Computed values

| Formula | Symmetry | System | Method | Remark | Enthalpy of formation [eV atom⁻¹] | measured |
|---|---|---|---|---|---|---|
| KScZr2O6 | Amm2 | - | PW91 | doubtful: it includes the strain energy of another functional's geometry | -3.17 | - |
| MnZn | Pm-3m | - | DFT (PBEsol) | - | 0.10 | - |
| LaScTa2O8 | P2 | - | DFT (PBEsol) | - | -3.26 | - |
| Ta3Mo3Co7 | R3m | - | DFT (r2SCAN) | - | -0.04 | - |
| Pb2ZnI6 | P3m1 | - | DFT (LDA) | - | -0.94 | - |
| Fe6ZnGa | P2/m | - | MACE-MPA-0 (machine-learned potential) | - | 0.01 | - |
| AuGa2 | P-3m1 | - | DFT (PBE) | - | -0.11 | - |
| SnGe | P63/mmc | - | DFT (PBEsol) | - | 0.14 | - |
| Ti4GeC3 | P-43m | - | PET-MAD-S 1.6 (machine-learned potential) | - | -0.08 | - |
| KScAu2Al2 | Cm | - | PET-OMat-S (machine-learned potential) | - | -0.26 | - |
| Cs4Si3S3 | Fmm2 | - | SCAN | doubtful: it includes the strain energy of another functional's geometry | -0.62 | - |
| Al4Se3S | P3m1 | - | PET-OMAD-S+D3(BJ) (machine-learned potential) | - | -0.66 | - |
| Nb4CP3 | P3m1 | - | PET-MAD-S 1.6 (machine-learned potential) | - | -0.77 | - |
| CrFe2V2Si3 | Ibam | - | DFT (PBE) | - | -0.41 | - |
| Ba2ZrNbO6 | P4/mmm | started as P4/mmm | DFT (PBE) | - | -3.05 | - |
| CGeSi4 | Imm2 | - | DFT (PBEsol) | - | 0.25 | - |
| ZrHfCN | R3m | - | DFT (PBE) | doubtful: it includes the strain energy of another functional's geometry | -1.52 | - |
| TiTaNbRu3 | Pmm2 | - | DFT (r2SCAN) | - | -0.48 | - |
| Mg2Hg3S4Se | R3m | - | DFT (PBE) | - | -0.62 | - |
| GaAlNSb | P3m1 | - | PET-OMat-S (machine-learned potential) | - | -0.35 | - |
| Na2TeCl3Br3 | R3m | - | r2SCAN+rVV10 | doubtful: it includes the strain energy of another functional's geometry | -1.19 | - |
| ThAu | Cmcm | - | DFT (r2SCAN) | - | -0.68 | - |
| Sb2SeTe2 | - | freestanding sheet | PET-OMat-S (machine-learned potential) | - | -0.16 | - |
| WS3 | P4/mbm | - | PET-OMat-S (machine-learned potential) | doubtful: it relaxed to a cell whose proportions differ from the given one's by over 8% | -0.24 | - |
| Al2AsP | P-4m2 | - | DFT (PBEsol) | - | -0.51 | - |
| t-HfO2 | - | - | DFT (PBE) | doubtful: it includes the strain energy of another functional's geometry | -3.58 | HfO2 (phase not stated): formation enthalpy -1140 kJ/mol (293 K) |
| BiSbSTe2 | R3m | - | PBE+D3(BJ) | - | -0.27 | - |
| TaZr3C2Ge2 | Cmm2 | - | SevenNet-0 (machine-learned potential) | - | -0.20 | - |
| CsAu3AsCl | P3m1 | - | DFT (PBEsol) | doubtful: it includes the strain energy of another functional's geometry | -0.28 | - |
| KScTi2O6 | I-42m | - | DFT (PBEsol) | - | -2.98 | - |
| Ga5AlBi6 | P3m1 | - | DFT (PBEsol) | - | 0.08 | - |
| IrCuGa6 | P-6m2 | - | DFT (PBE) | doubtful: it includes the strain energy of another functional's geometry | -0.03 | - |